{"compound": "Cd3 Mn2 Te5", "space_group": "#166", "system": "spin polarization neglected", "method": "PBEsol", "volume [Å³ per atom]": 23}
{"compound": "Bi1 F6 K1 Na2", "space_group": "#225", "method": "PBEsol", "lowest optical phonon at the zone centre (negative if imaginary) [cm⁻¹]": -135.8}
{"compound": "Ge1 Si1", "space_group": "#51", "system": "uniaxial [001] strain of -2.4%, laterally clamped", "method": "GFN1-xTB (tight binding)", "remark": "doubtful: the gap is so narrow that the bands may be crossed or inverted", "calculated band gap [eV]": 0.0, "experimental value": "Si0.5Ge0.5 (alloy, amorphous): optical gap 1.45 eV (film, hydrogenated a-Si,Ge:H, about 50 at.% Ge, glow discharge, Tauc plot)"}
{"compound": "carbon", "space_group": "#148", "method": "RPBE", "energy relative to the diamond structure [meV/atom]": 818.2}
{"compound": "Y2InGaO6", "space_group": "P-6m2", "system": "+2.4% shear strain between [11-20] and [0001]", "method": "PBE", "mean distance to the nearest neighbour [Å]": 2.082, "shortest distance from O to its first shell of neighbours [Å]": 1.882, "longest distance from O to its first shell of neighbours [Å]": 2.332}
{"compound": "N2 W1 Zr1", "space_group": "#187", "method": "r2SCAN", "density of states within about 0.2 eV of the Fermi level [states/eV per atom]": 0.386, "mean Fermi velocity [10⁵ m/s]": 5.981}
{"compound": "cesium hexabromostannate(IV)", "space_group": "#225", "system": "same cell size and shape as Cs2SnI6", "method": "PBEsol", "longitudinal speed of sound in a polycrystal [km/s]": 0.951, "transverse speed of sound in a polycrystal [km/s]": 0.519, "elastic Debye temperature [K]": 49.27}
{"compound": "Al5 Ni1 Ti2", "space_group": "#3", "system": "under 4 GPa", "method": "LDA", "density of states within about 0.2 eV of the Fermi level [states/eV per atom]": 0.576}